Computed values

band alignment in G0W0 (on r2SCAN's bands) predicts that the (100) surface of Mg3CdTe4 (P-4m2) has a G0W0 ionization potential of 6.96 eV and an electron affinity χ of the lowest-energy surface from G_0W_0 of 3.57 eV. RPBE predicts that the (1 3 1) surface of orthorhombic intermetallic MgPt₄Au (Cmmm) has a ΔE_C (RPBE) of 2.16 eV. hybrid DFT (HSE06) gives rhombohedral Sn₃As₂Te₂S₄ (R-3m) a theoretical energy band gap of 0.2 eV. DFT (r2SCAN) predicts that Hf2Rh3In2 (R3m) has a D_calc of 11.54 g/cm^3, a decomposition energy ΔE_d (compound minus competing phases) of 20 meV/atom, a cohesion energy of 5.62 eV atom⁻¹ and a DOS(E_F) of 0.63 per eV per atom. RPBE predicts that the (0 0 1) surface of orthorhombic intermetallic Y₂MnCo₂ (Immm) has a ΔE_H (RPBE) of -0.47 eV, a ΔE_S (RPBE) of -2.44 eV and a DFT-RPBE ΔΔE_ads(H − S) of 1.97 eV. DFT (r2SCAN) predicts that the (010) surface of ZrInSn (Cmcm) has a surface energy σ of 1.0 J m-2. r2SCAN+rVV10 predicts that monoclinic AlTbSi₂O₇ (P2₁/c) has an atomic volume of 11 A^3/atom. r2SCAN+rVV10 predicts that tetragonal lanthanum silver antimonide (LaAgSb₂) (P4/nmm) has a ΔE_f of -0.9 eV atom⁻¹. hybrid DFT (HSE06) predicts that tetragonal silver magnesium tin telluride (Ag₂MgSnTe₄) (I-4) has a theoretical energy band gap of 1.1 eV. DD-r2SCANH with spin-orbit coupling gives tetragonal beryllium cadmium tin phosphide (BeCdSn₂P₄) (I-4) a theoretical energy band gap of 1.6 eV. r2SCAN+rVV10 predicts that the (100) surface of CuAu-ordered Ga2SbAs (P-4m2) (remark: about 0.5 eV less on a face of like energy) has an EA (semi-local DFT) of 4.33 eV and an ionization potential (semilocal DFT) of 4.74 eV. r2SCAN+rVV10 gives orthorhombic yttrium rhodium oxide (YRhO₃) (Pnma) a compression modulus of 211 GPa.